We ran optB88-vdW//rev-vdW-DF2 on the reaction CH3O* → HCHO* + H* on Ru(0001) (remark: not checked against measurements) and found that its ΔE$_{rxn}$ (species adsorbed separately) is 0.07 eV.
We ran rev-vdW-DF2 on the reaction (CH3)3CNH* → (CH3)3CN* + H* on Mo(321) (remark: not checked against measurements) and found that its ΔE$_{rxn}$ (species adsorbed separately) is -0.57 eV.